Simulation summary

The reaction O-H* + FeCp2 → O-Fe(C5H5)* + CpH (first ligand exchange) on α-cristobalite SiO2(101) terminated by 4.9 non-geminal single silanol groups per nm² (1.63 nm² cell) was studied in rev-vdW-DF2//r2SCAN+rVV10 (remark: r2SCAN+rVV10 missed its lab check on barriers; a higher saddle may lie on the way; a spin crossing wasn't calculated; a structure isn't fully relaxed; its electronic state is in doubt; the path was followed in a higher electronic state), where its activation energy from the adsorbed state equals 2.53 eV, its TS energy vs. separated reactants equals 1.91 eV, its activation energy of the reverse reaction starting from the adsorbed products equals 0.88 eV and its overall barrier height, largest energy difference between any state and a later, higher one, counting desorption equals 2.68 eV.